First-principles data

1. hexagonal La₂O₂S, -1.2% uniaxial strain along [0001]: DFT (PBEsol) CBM effective mass 0.93 m_0
2. GeBiSbTe₄, free-standing 2D crystal, +1% biaxial strain in its plane: GLLB-SC CBM effective mass 0.11 m_0
3. CdAlGaS₄ (space group No. 82), -1% biaxial strain in the (110) plane: DFT (PBE) CBM effective mass 0.25 m_0
4. ordered Hf₀.₇₅Ti₀.₂₅S₂, free-standing 2D crystal: DFT (PBEsol) CBM effective mass 0.50 m_0
5. gamma-Si₃N₄: DFT-LDA CBM effective mass 0.38 m_0; vs observed: Si3N4 (amorphous): electron mass 0.5 m_e (film, approximate value)
6. ScBN₂ (space group No. 39), on the lattice of GaBN2: r2SCAN+rVV10 CBM effective mass 0.50 m_0
7. WMoTe4 (space group P-3m1), +0.8% biaxial strain in the (0001) plane: GLLB-SC (remark: doubtful) CBM effective mass 0.53 m_0
8. GeSi₂O₆ (space group No. 21): DFT-LDA CBM effective mass 0.55 m_0